CuRh2Se2S2 (F-43m), (100) surface | r²SCAN | ΔE_ads(N₂) at the r²SCAN level -0.26 eV
Na7Ca3Mo6O25 (P-6) | r²SCAN+U (remark: the magnetic order is undecided) | magnetic moment 0.02 Bohr magnetons per atom
TlLaSe2 (R-3m) | r²SCAN+rVV10 | enthalpy of formation -1.65 eV/atom
CuAlGe2P4 (Pc) | r²SCAN | volumetric mass density 3.84 g/cm³ | decomposition energy ΔE_d (compound minus competing phases) 13 meV/atom | cohesive energy E_c 3.89 eV/atom
NaCa₄Hg₂TlC₁₆ (P3̄m1) | r²SCAN+rVV10 | volumetric mass density 4.58 g/cm³ | decomposition energy ΔE_d (compound minus competing phases) 51 meV/atom | cohesive energy E_c 5.84 eV/atom | density of states at the Fermi level 0.23 per eV per atom
Ta₉S (P4/nmm) | r²SCAN+rVV10 | volumetric mass density 15.65 g/cm³ | decomposition energy ΔE_d (compound minus competing phases) 23 meV/atom | cohesive energy E_c 8.03 eV/atom | density of states at the Fermi level 0.97 per eV per atom
ordered Ga₀.₂Al₀.₈N (Cmc2₁), (510) slab | r²SCAN | VBM depth below vacuum 5.79 eV
TmV31C31H (Cm) | r²SCAN (remark: 4f moments left out) | magnetic moment 0.00 Bohr magnetons per atom
CaYScTiO₆ (Pc) | r²SCAN | volumetric mass density 4.51 g/cm³ | decomposition energy ΔE_d (compound minus competing phases) 6 meV/atom | cohesive energy E_c 6.85 eV/atom
MoRu₅Al₇ (P4/nmm) | r²SCAN | volumetric mass density 7.34 g/cm³ | decomposition energy ΔE_d (compound minus competing phases) 51 meV/atom | cohesive energy E_c 5.44 eV/atom | density of states at the Fermi level 0.31 per eV per atom
Co₅Rh₁₆Ge₇ (P4/mmm) | r²SCAN | bulk modulus B 208 GPa
ZnInPS (R3m) | r²SCAN+rVV10 | shear modulus of elasticity 32 GPa | Young modulus 84 GPa
SrO₂ (I4/mmm) | r²SCAN0, of the electrons alone, at long wavelengths | optical refractive index 1.702 | refractive index anisotropy (Δn) 0.095
Ni₅AlP (P4/mmm) | LDA | magnetic moment 0.00 Bohr magnetons per atom
Sc₅Hf₃ (Amm2) | r²SCAN (remark: the magnetic order is undecided) | magnetic moment 0.17 Bohr magnetons per atom
(CS₂)(S₁₂) (R3̄m), (112̄3) slab | r²SCAN+rVV10 | surface formation energy 0.14 J/m²
Al₄O₃N₂ (Cc) | r²SCAN | enthalpy of formation -2.46 eV/atom
LuMoO₃ (Pnma), neutral vacancy on the Lu sublattice | r²SCAN | total magnetic moment difference (cell with one vacancy minus perfect cell) 1 μB
Th₃UC₄ (Cmmm), (201) slab | r²SCAN (remark: on (201), N next to Th, H to C and Th) | r2SCAN NH₃* dissociation barrier 0.34 eV | r2SCAN transition-state energy for NH₃ dissociation -0.26 eV
Ta₅C₃N₃ (C2/m) | r²SCAN | enthalpy of formation -0.81 eV/atom
TlYSe₂ (R3̄m) | HSE06 | calculated band gap 1.80 eV
Cd2AlTaO6 (R3) | HSE06 | calculated band gap 4.50 eV
CuAl5O9 (P321), neutral O vacancy | r²SCAN | total magnetic moment difference (cell with one vacancy minus perfect cell) -2 μB
Ca₆Lu₂O₉ (P3̄m1) | r²SCAN | magnetic moment 0.00 Bohr magnetons per atom